crystal; theory; remark; formation energy (against Co(s), CH4(g), HCl(g) and H2(g)) [eV]
Co(C2H5)Cl adsorbate on Co(0001); r2SCAN+rVV10//rev-vdW-DF2; the same calculation in rev-vdW-DF2 missed its lab check; 0.31